Simulation summary

indium zinc oxide (amorphous, 5 In per 1 Zn), In atom (with a share of the trapped electrons; neighbours O at 2.19, 2.24, 2.28 and 2.38 Å; nearest metal In at 2.81 Å; 2.91 Å from the defect) at interstitial H (charge -1; as a hydroxyl; nearest metals Zn at 2.4 Å, In at 2.6 Å, In at 2.9 Å, In at 3.0 Å and In at 3.0 Å)
functional: DFT (r2SCAN)
remark: a learned potential made the glass; the structure isn't a minimum in HSE06; it may ionize in a larger cell; metals trap two of the electrons, and in HSE06 such forms are almost never as stable as charge +1; includes a lasting rearrangement of the glass
change in s-orbital occupation in the atomic sphere relative to the same atom in the defect-free structure: 0.10

hexagonal TaB$_{2}$ (P6/mmm), one Cl atom captured by the B monovacancy, chlorine with 1 B in its first coordination shell
functional: RPBE on rescaled r²SCAN geometries
remark: not checked against measurements; the real crystal is probably full of vacancies, unlike this ideal one; the small cell strains the interstitial, raising its energy
binding energy E$_{b}$ between the vacancy and the Cl interstitial (zero-point vibrations omitted, positive if binding is favourable): 2.32 eV
Cl–vacancy binding energy (relative to interstitial Cl, positive for attraction, with r2SCAN ZPE correction): 2.36 eV

indium gallium oxide (amorphous, 1 In per 5 Ga), Ga atom (bonded to 5 O; 2.40 Å from the defect) at an O vacancy holding two H (charge +2; as one H on metal and a hydroxyl; the missing O was bonded to 3 Ga; nearest metals Ga at 1.9 Å, Ga at 1.9 Å, Ga at 3.1 Å, Ga at 3.8 Å and Ga at 3.9 Å)
functional: DFT (r2SCAN)
remark: such values missed their lab check; a learned potential made the glass
⁷¹Ga quadrupole coupling constant (C_Q): -19.9 MHz
electric field gradient asymmetry parameter: 0.62

Si$_{0.75}$Ge$_{0.25}$(001) channel strained to Si with HfO$_{2}$/SiO$_{2}$ as gate dielectric, Si atom (bonded to 3 Si at 2.35 to 2.39 Å; 2.1 Å from the defect's centre; 3.0 Å into the Si0.75Ge0.25 from the Si0.75Ge0.25/SiO2 interface at the channel's upper face) at a Si vacancy (charge -2; 1.7 Å into the Si0.75Ge0.25 from the Si0.75Ge0.25/SiO2 interface at the channel's upper face) in a stack
functional: hybrid DFT (HSE06)
remark: one small model of the interface; the alloy is an ordered stand-in; atoms move off their sites
ground-state intrinsic atomic orbital charge q$_{IAO}$ of Si: -0.25 e